Computed values

Co2Ga3Sn (Fmm2, no. 42); r2SCAN; mean interatomic distance between gallium and its 15 nearest neighbouring atoms: 3.027 Å